Cu₅Ni(010) slab (Amm2, orthorhombic), d_slab = 6.3 Å
functional: HSE06 hybrid DFT
density of states within about 0.2 eV of the Fermi energy: 0.255 states/eV per atom

uranium borocarbide (Cmcm, orthorhombic)
functional: SG4
density of states within about 0.2 eV of the Fermi energy: 1.164 states/eV per atom

MnZr₂Hf₃ (Cmmm, orthorhombic)
functional: DFT (PBEsol)
density of states within about 0.2 eV of the Fermi energy: 0.686 states/eV per atom

NbZr₃HfN₅(110) slab (I4mm, tetragonal), d_slab = 6.8 Å
functional: DFT-LDA
remark: doubtful: the cells may differ in a second way, such as a distortion that only some of them made, so their differences needn't come from the stated change
density of states within about 0.2 eV of the Fermi energy: 0.342 states/eV per atom